DFT results

Crystal & Symmetry & Case & Method & Density of broken bonds [per nm²] & Longitudinal elastic stiffness along the plane's normal [GPa] \\
\hline
cubic hafnium carbide (HfC) & Fm-3m & cleavage along the (110) plane, cleaved between atomic layers 1.64 Å apart, each surface terminated by both Hf and C & r2SCAN meta-GGA & 26.3 & 510 \\